According to r2SCAN, Ti2NiIr2AgAl2 in P-4m2 has a nearest neighbours (Ti–Ir) of 2.62 Å, a nearest neighbours (Ti–Ni) of 2.62 Å, a nearest neighbours (Ir–Al) of 2.63 Å, a nearest neighbours (Ni–Al) of 2.63 Å and a nearest neighbours (Ag–Al) of 2.68 Å. According to r2SCAN, Cu4Sr3Ge4 in #71 has an interband ε2 (3 eV) of 9.0 and an interband ε2 (5 eV) of 6.8.